Computed values

Within r2SCAN + transition-state theory with a kT/h prefactor, a dangling bond on Si bonded to two C and one O, near the interface between SiO₂ and the underlying 3C-SiC(001) (0.7 Å into the 3C-SiC from interface 1, total charge 0, reaction: Si• + H2 → Si-H + H) (remark: one path at one site in one model; the same calculation in HSE06 missed its lab check) is found to have a log10 of the ZPE-corrected forward rate constant in s⁻¹ at 125 °C of 5.6 and a log10 of the ZPE-corrected forward rate constant in s⁻¹ at 400 °C of 8.8. A Si dangling bond (backed by three Si, a model of the Pb1 centre) near the interface of (001) silicon with a SiO₂ overlayer (0.6 Å into the Si from interface 2, total charge 0, reaction: Si-H + H2S → Si-SH + H2) was studied in HISS + transition-state theory with a kT/h prefactor (remark: one path at one site in one model; the reactants have a lower arrangement; not checked against measurements), where its log10 of the ZPE-corrected forward rate constant in s⁻¹ at 125 °C equals -7.3 and its log10 of the ZPE-corrected forward rate constant in s⁻¹ at 400 °C equals 1.2. Within HISS + transition-state theory with a kT/h prefactor, the •Ga≡N3 defect near the interface of SiO₂ on polar-face Al₀.₂₅Ga₀.₇₅N (0.6 Å into the Al0.25Ga0.75N from interface 1, the metal face, (0001), of Al0.25Ga0.75N against SiO2, total charge 0, reaction: Ga• + H2O → Ga-OH + H) (remark: one path at one site in one model; the released atom ends up bonded, not free; not checked against measurements) is found to have a log10 of the ZPE-corrected forward rate constant in s⁻¹ at 125 °C of -10.1 and a log10 of the ZPE-corrected forward rate constant in s⁻¹ at 400 °C of -0.5. a Si dangling bond (backed by three Si) near the interface of HfO2 on Si(001) (0.7 Å into the Si from interface 2, the lower (001) face of Si against HfO2, total charge -1, reaction: Si-H + H in a bond of the channel → bare Si + H2) was studied in HISS + transition-state theory with a kT/h prefactor (remark: one path at one site in one model; only one step of a longer route, starting from an intermediate; the same calculation in HSE06 missed its lab check), where its log10 of the ZPE-corrected forward rate constant in s⁻¹ at 125 °C equals -0.3 and its log10 of the ZPE-corrected forward rate constant in s⁻¹ at 400 °C equals 5.3.